Computed values

compound & space group & case & theory & remark & result & measured \\
\hline
TcPdAl2 & P4/mmm & (101) surface & r²SCAN & - & surface energy 2.28 J/m2 & - \\
PdMnO$_4$ & P2$_1$/c, no. 14 & - & r²SCAN & - & V/N 9.8 Å³ per atom & - \\
Ge$_4$AsTe$_5$ & Immm, no. 71 & - & r2SCAN+rVV10 & - & computed energy gap 0.00 eV & - \\
perovskite SnSrO$_3$ & Pnma, no. 62 & - & GGA-PBEsol & - & bulk modulus 152 GPa & - \\
Cu$_2$LiSi & Fm$\bar{3}$m, no. 225 & (111) slab & r²SCAN & - & electron work function 3.20 eV & - \\
Tb₃InS & #62 & - & r2SCAN+rVV10 & 4f levels left out & computed energy gap 0.00 eV & - \\
TaAlO$_4$ & Pbcn, no. 60 & nitrogen interstitial (N$_{i}$) & r2SCAN, against HSE06's band edges & - & donor level below the CBM 3.03 eV; defect acceptor level above the valence band edge 3.12 eV; min(E$_T$ − E$_V$, E$_C$ − E$_T$) for the deepest defect level 1.93 eV & - \\
WNiO$_4$ & P2/c, no. 13 & - & r2SCAN+U+rVV10 & - & formation energy per atom -1.95 eV atom⁻¹ & formation enthalpy = -1128.8 kJ/mol (monoclinic, 298 K) \\
In$_2$ZnGeN$_4$ & I$\bar{4}$2m, no. 121 & - & a search for surface states (r2SCAN) & may differ on a face or cut of like energy & computed energy depth to which empty surface states extend into the bandgap 0.00 eV; computed band gap narrowing due to occupied surface states 0.12 eV; computed total extent of surface states into the band gap 0.12 eV & - \\
CrTiSe4 & P2/m & - & r²SCAN & - & V/N 22.1 Å³ per atom & - \\
V$_{24}$Ti$_8$BC$_7$ & Pm, no. 6 & NM calculation & r²SCAN & - & V/N 12.1 Å³ per atom & - \\
Mn$_2$SiO$_4$ olivine & - & - & r2SCAN+U & - & surface oxygen vacancy formation energy 5.33 eV & - \\
CdSbAs & P3m1, no. 156 & - & r2SCAN+rVV10 & - & V/N 24.4 Å³ per atom & - \\
RuAl$_7$Y$_{24}$O$_{48}$ & Cm, no. 8 & - & r²SCAN & - & formation energy per atom -3.64 eV atom⁻¹ & - \\
SbAs$_3$Te$_6$ & P2$_1$/m, no. 11 & - & HSE & - & computed smallest valence-to-conduction band separation at the same k-point 0.77 eV & - \\
AgZr₂₃N₁₂ & Pmm2 & spin-restricted & r²SCAN & - & formation energy per atom -1.28 eV atom⁻¹ & - \\